Simulation summary

Calculations on ordered Cs$_{0.5}$Na$_{0.5}$C$_7$Bi$_3$ in P6 with r2SCAN+rVV10 yield a heat of formation of -0.04 eV/atom.

With r2SCAN+rVV10, we obtain for Ti$_4$Nb$_2$AgHg in Pmmm a heat of formation of -0.01 eV/atom.

With r2SCAN+D4, we obtain for ordered Ga$_{0.5}$Al$_{0.5}$IrTe$_4$ in P2/m a heat of formation of -0.29 eV/atom.

Calculations on cubic CsK$_2$Sb with HSE06+D3 yield a heat of formation of -0.57 eV/atom.

With HSEsol, we obtain for Li$_2$CdGeO$_4$ in Pmn2$_1$ a heat of formation of -1.87 eV/atom.

Calculations on MnV$_2$O$_3$ in Cmcm with DFT (r2SCAN) yield a heat of formation of -2.09 eV/atom.

Calculations on Ba$_5$Ta$_4$O$_{15}$ in C2/m with hybrid DFT (HSE06) yield a heat of formation of -3.08 eV/atom.

With DFT (r2SCAN), we obtain for BaCa$_2$H$_5$F in P$\bar{6}$2m a heat of formation of -1.19 eV/atom.